[r2SCAN meta-GGA] HgCd2S2Te (I-4m2): hole effective mass mh* harmonically averaged over directions = 0.180 m0
[r2SCAN meta-GGA] B2NP (P3m1): hole effective mass mh* harmonically averaged over directions = 0.313 m0
[mBEEF] SnRaNa2Se4 (I-42m): hole effective mass mh* harmonically averaged over directions = 1.242 m0
[mBJ] Cu2GeS2Te (Imm2): hole effective mass mh* harmonically averaged over directions = 0.388 m0
[DFT (PBEsol)] ZnCdGeO4 (Imma) (remark: doubtful: two programs disagree under PBEsol): hole effective mass mh* harmonically averaged over directions = 1.470 m0
[DFT (PBEsol)] CdSrBaSb2 (Cmc2_1): hole effective mass mh* harmonically averaged over directions = 0.206 m0, Voigt–Reuss–Hill shear modulus = 19.81 GPa, polycrystalline Young's modulus (Hill) = 49.68 GPa, Hill-averaged Poisson ratio = 0.254, longitudinal acoustic velocity (polycrystalline average) = 3.260 km s⁻¹
[DFT (PBEsol)] Sr3NF3 (Pm-3m): hole effective mass mh* harmonically averaged over directions = 0.518 m0, Voigt–Reuss–Hill shear modulus = 41.95 GPa, polycrystalline Young's modulus (Hill) = 103.5 GPa, C11 = 142.9 GPa, C12 = 25.71 GPa
[r²SCAN+D3(BJ)] ZrPt2S2Se4 (Cm) (remark: doubtful): hole effective mass mh* harmonically averaged over directions = 0.956 m0
[r2SCAN meta-GGA] InCs3Cl6 (R-3): hole effective mass mh* harmonically averaged over directions = 3.328 m0, frequency of the highest optical mode at Γ in the computed cell = 273.4 1/cm
[HSE06+D3(BJ)] SbNSe (P2_1/c) (remark: doubtful: the cell isn't fully relaxed): hole effective mass mh* harmonically averaged over directions = 0.343 m0, Voigt–Reuss–Hill shear modulus = 5.55 GPa, polycrystalline Young's modulus (Hill) = 13.79 GPa, frequency of the highest optical mode at Γ in the computed cell = 2457 1/cm, Hill-averaged Poisson ratio = 0.243
[r2SCAN meta-GGA] MgZn2S2Se (P3m1): hole effective mass mh* harmonically averaged over directions = 0.414 m0
[r²SCAN+D3(BJ)-ATM] CaSr5GeO8 (Immm) (remark: doubtful): hole effective mass mh* harmonically averaged over directions = 1.284 m0
[r2SCAN meta-GGA] BiBa2SbO5 (P2_1) (remark: doubtful): hole effective mass mh* harmonically averaged over directions = 2.275 m0
[HISS] GaInSb2 (Cm): hole effective mass mh* harmonically averaged over directions = 0.109 m0; vs experimental value: Ga0.5In0.5Sb (alloy, F-43m): hole mass 0.28 m_e (polycrystal, 1.8e+19 carriers per cm³, 300 K, p-type, infrared reflectivity)
[rVV10] MgThI6 (P-31m): hole effective mass mh* harmonically averaged over directions = 1.065 m0, Voigt–Reuss–Hill shear modulus = 6.70 GPa, polycrystalline Young's modulus (Hill) = 17.23 GPa, C11 = 23.36 GPa, C12 = 6.94 GPa, C13 = 4.76 GPa
[optB88-vdW] IrKS2 (P-3m1): hole effective mass mh* harmonically averaged over directions = 0.955 m0, Voigt–Reuss–Hill shear modulus = 41.55 GPa, polycrystalline Young's modulus (Hill) = 105.8 GPa, C11 = 151.0 GPa, C12 = 57.52 GPa